Task: estimate the r2SCAN result for CaS<sub>2</sub>O<sub>7</sub> (space group P-1).
Answer: highest phonon frequency 1357 cm-1, highest longitudinal phonon frequency at gamma 1357 cm-1, mean phonon frequency 514 cm-1, Debye temperature of the mean phonon frequency 987 K, widest phonon gap 245 cm-1 and zero point energy 95.6 meV/atom

Q: What does r2SCAN give for AgZn<sub>2</sub>InS<sub>4</sub> (silver zinc indium sulfide) (space group I-42m)?
A: The highest phonon frequency is 356 cm-1, the highest longitudinal phonon frequency at gamma is 356 cm-1, the mean phonon frequency is 192 cm-1, the Debye temperature of the mean phonon frequency is 367 K, the widest phonon gap is 67 cm-1 and the zero point energy is 35.6 meV/atom.

Q: What does r²SCAN+U give for ZnVO<sub>3</sub> (zinc vanadium oxide) (space group Pnma)?
A: The highest phonon frequency is 755 cm-1, the highest longitudinal phonon frequency at gamma is 755 cm-1, the mean phonon frequency is 351 cm-1, the Debye temperature of the mean phonon frequency is 674 K, the widest phonon gap is 20 cm-1 and the zero point energy is 65.3 meV/atom.

Q: What does r2SCAN give for CaPtF<sub>6</sub> (calcium platinum fluoride) (space group P-31c)?
A: The highest phonon frequency is 648 cm-1, the highest longitudinal phonon frequency at gamma is 648 cm-1, the mean phonon frequency is 291 cm-1, the Debye temperature of the mean phonon frequency is 559 K, the widest phonon gap is 211 cm-1 and the zero point energy is 54.2 meV/atom.

Task: estimate the r2SCAN result for the Mn-Ga-Al compound Mn<sub>2</sub>GaAl (space group Pmmm).
Answer: highest phonon frequency 358 cm-1, mean phonon frequency 206 cm-1, Debye temperature of the mean phonon frequency 394 K, widest phonon gap 0 cm-1, zero point energy 38.2 meV/atom and isochoric specific heat at 298 K 0.442 J/(g K)

Task: estimate the r²SCAN+rVV10 result for C<sub>10</sub>H<sub>8</sub>CdN<sub>2</sub>O<sub>2</sub>S<sub>2</sub> (space group P2<sub>1</sub>/c).
Answer: highest phonon frequency 3233 cm-1, mean phonon frequency 998 cm-1, Debye temperature of the mean phonon frequency 1914 K, widest phonon gap 1535 cm-1, zero point energy 185.6 meV/atom and isochoric specific heat at 298 K 0.724 J/(g K)

Task: estimate the r2SCAN result for ZnGeAsP (space group R3m) (remark: may be too low, without LO-TO splitting).
Answer: highest phonon frequency 395 cm-1

Task: estimate the r2SCAN result for SrZn(SeO<sub>4</sub>)<sub>2</sub> (space group R-3).
Answer: highest phonon frequency 918 cm-1, highest longitudinal phonon frequency at gamma 915 cm-1, mean phonon frequency 375 cm-1, Debye temperature of the mean phonon frequency 718 K, widest phonon gap 350 cm-1 and zero point energy 69.7 meV/atom